Simulation summary

With B2GP-PLYP-D3(BJ)//ωB97X-D3(BJ), we obtain for the gas-phase dissociative ionization e⁻ + InMe2(GeH3) → InMe2 + GeH3⁺ + 2 e⁻ (remark: not checked against measurements) a thermodynamic threshold energy at 0 K of 10.57 eV.

Calculations on gaseous Mo(EtCp)2H (name: bis(ethylcyclopentadienyl)hydridomolybdenum) with ωB97M-V//ωB97X-D3(BJ) (remark: not checked against measurements) yield an ionization energy without geometry relaxation of 5.98 eV, a vertical electron affinity of 0.45 eV, an electron affinity (adiabatic) of 0.61 eV and a negative-ion vertical detachment energy of 0.68 eV.